BN, N PKA, hexagonal BN structure, bonded to 3 B, 192-atom cell at 0 K, at r2SCAN+rVV10's lattice, kicked about 3° off [11-20], 33° from pointing at a bonded neighbour, on a line that passes 0.1 Å from the N atom 2.5 Å ahead, one trajectory after a recoil of 32.6 eV by RPBE on r2SCAN geometries (remark: not checked against measurements) => stored energy E_stored of the displacement damage after structural relaxation 9.48 eV
Ge, boron–vacancy pair (V_Ge–B_Ge), net spin 1 μB at charge 0 and 0 μB at charge -1 by HISS (remark: the spin is unsure; a lower electronic state was found; the pair isn't bound at some charges; other motions may carry the capture; such barriers missed their lab check, and real ones can be far lower) => activation barrier for capture of an electron at charge 0, Marcus model 0.26 eV
beryllium and germanium co-doped AlN, rocksalt phase, at 4.17% and 4.17% of the cation sites, respectively, stress-free, one quasi-random Al44Be2Ge2N48 cell by HSE06 on r2SCAN+rVV10 geometries (remark: this method missed its lab check) => computed bandgap (counting any defect levels) 4.50 eV
polar orthorhombic Hf0.5Zr0.5O2 (space group 29) with cation-site Sr at 3.12% and compensating O vacancies on 1.56% of the O sublattice, (001) film at -2% biaxial strain, one quasi-random Zr16Hf15SrO63 cell, uniform polarization reversal with oxygen crossing the cation planes, through Pbcm by r2SCAN+rVV10 (remark: not checked against measurements) => ΔE_sw (switching barrier) 129.4 meV per formula unit, energy of the switched state referenced to the as-built state, dopants staying on the same sites 0.7 meV per formula unit, spontaneous polarization P_s (half the switched charge along c) 63.6 μC cm⁻²
amorphous oxide of In and Ga in the atomic ratio 2:1, O atom (bonded to 3 In and 1 Ga; to 2 In and 1 Ga without the defect; 2.71 Å from the defect) at an O vacancy with one H 2.6 Å away (charge -1; as H on metal; the missing O was bonded to 3 In and 1 Ga; the metals nearest to the vacant site are In at 1.7 Å, Ga at 2.2 Å, In at 2.2 Å, Ga at 2.5 Å and Ga at 3.5 Å) by LAK on r2SCAN geometries (remark: such values missed their lab check; a learned potential made the glass; metals trap two of the electrons, and in HSE06 such forms are almost never as stable as charge +1; the sign means little, as η is near 1) => ¹⁷O quadrupole coupling constant (C_Q) -1.90 MHz
polar orthorhombic Hf0.75Zr0.25O2 (space group 29) with cation-site Ga at 6.25% and compensating O vacancies on 1.56% of the O sublattice, stress-free, one quasi-random Hf23Zr7Ga2O63 cell, uniform polarization reversal with the polar and spacer layers swapping roles by r2SCAN+rVV10 (remark: not checked against measurements; the band's highest image may be no saddle; another path to the same state is lower) => ΔE_sw (switching barrier) 80.7 meV per formula unit
amorphous mixed oxide of indium, gallium and zinc in the atomic proportions 2:1:2, In atom (with a share of the trapped electrons; neighbours O at 2.10, 2.24, 2.28 and 2.46 Å; nearest metal Ga at 2.62 Å; 2.2 Å from the defect) at an O vacancy holding one H (charge -1; as H on metal; the missing O was bonded to 3 In and 1 Ga; nearest metals Ga at 1.8 Å, In at 2.2 Å, In at 2.4 Å, In at 2.5 Å and Ga at 3.4 Å) by HSE06 on r2SCAN geometries (remark: such values missed their lab check, which had only other elements; a learned potential made the glass; it may ionize in a larger cell; metals trap two of the electrons, and in HSE06 such forms are almost never as stable as charge +1) => QCC C_Q for In-115 -438 MHz, η (EFG) 0.31
OZn, complex formed by sodium substituting for zinc and nitrogen substituting for oxygen (Na_Zn–N_O), charge +2, C1 symmetry, local vibrational mode: the 2nd highest of 2, mostly of atoms other than the defect's N, in a phonon gap by PBEsol at r2SCAN's lattice (remark: its lab check passed, but had no case like this) => harm. freq. 354 cm⁻¹
C (Fd-3m), B on C's site next to Ge on C's site, charge 0, spin 1/2, about C3v symmetry, nucleus: C with 4 C at 1.53 to 1.55 Å, 2.29 Å from the atom with the most spin, mean of 3 alike by r2SCAN on HSE06 geometries => N↑ − N↓ in the atom's Voronoi cell 0.043 electrons
Ga in place of one N atom 2.1 Å below the TiN(100) surface by RPBE on rescaled rev-vdW-DF2 geometries (remark: the same calculation in rev-vdW-DF2 missed its lab check on pure metals; run without spin, though it may be magnetic) => E_f(Ga_N), Ga reference GaH3(g) − 3/2 H2, removed N to NH3(g) − 3/2 H2 4.62 eV, solute segregation energy (zero at the corresponding site 4.3 Å deep, negative where this site is more stable) -0.24 eV
bilayer of GaSe-type Ga2SeTe (Te-Ga-Ga-Se from the bottom) on GaSe-type Ga2SeTe (Se-Ga-Ga-Te from the bottom) midway between AbbA BaaB and AbbA CbbC stacking, sites lettered from the bottom, anions in capitals by DFT-LDA (remark: not checked against measurements) => ΔE w.r.t. AbbA BaaB stacking 25.32 meV per unit cell, spacing of the atomic planes bounding the van der Waals gap 3.517 Å
N diffusing outward at the Mo(111) surface, the most weakly bound atom of an adsorbed layer of 9.7 N atoms/nm² (5 per cell), with the others left on the surface, from its most stable site up to 2.15 Å deep to that on the surface by RPBE + harmonic transition-state theory on rescaled rev-vdW-DF2 geometries and vibrations (remark: not checked against measurements; the layer reconstructs the surface, and other reconstructions may be lower; metastable, as a structure with one of the layer's atoms under the surface lies lower; a whole plane shifted sideways, so it may depend on the slab's size; rough, as the saddle is mainly a motion of other atoms; the saddle leads to a state with another adatom moved) => decadic logarithm of the 200 °C rate coefficient in s⁻¹ 1.1, decadic logarithm of the 300 °C rate coefficient in s⁻¹ 3.2, decadic logarithm of the 400 °C rate coefficient in s⁻¹ 4.7
planar-constrained hexagonal h-AlN with 33.3% of the cations replaced by Y, clamped to the wurtzite phase's (0001) plane at +3% biaxial strain, one quasi-random Al32Y16N48 cell by r2SCAN+rVV10 (remark: not checked against measurements) => energy referenced to the wurtzite film 193.5 meV per formula unit
ferroelectric o-phase (Pca21) Hf0.5Zr0.5O2 (111) layer between two grounded Ru (0001) contacts, 6 cation planes thick, ordered alloy, hcp Ru strained to fit the film, single domain, polarization counted from cubic fluorite, with Ga in place of all the outermost cations and 1/2 O removed for each outermost cation at its top interface, polarized away from the top interface, at the interface that the polarization points toward by r2SCAN+rVV10 (remark: not checked against measurements) => number of contacts per unit area between film Hf and electrode Ru atoms 13.3 per nm², shortest distance from a film hafnium atom to an electrode ruthenium atom 3.00 Å, average Hf(film)–Ru(electrode) contact distance 3.31 Å
theta-Al2O3 (C2/m), complex formed by silicon substituting for aluminum and silicon substituting for aluminum (Si_Al–Si_Al), charge -2, Cs symmetry by PBEsol at r2SCAN's lattice => ⟨d(Si–O)⟩ (3 neighbors, defect Si with the smaller minimum Si–O distance) 1.671 Å, average Si–O bond length (3 bonds) for the defect Si atom farther from its nearest O 1.759 Å
the reaction Ru(PhEt)(chd)* → Ru(cyclo[CH2CHCHCHCHCH])(PhEt)* + H* on Ru(10-15) precovered with 5.9 CO per nm², 1.69 nm² cell, PhEt: ethylbenzene, chd: 1,3-cyclohexadiene by rev-vdW-DF2 (remark: this method missed its lab check on clean surfaces' barriers; a bond is so stretched that an adsorbate may be little more than its pieces; an adsorbate's ring lies on the surface, and has nearly left its metal) => activation energy from the adsorbed reactant 0.43 eV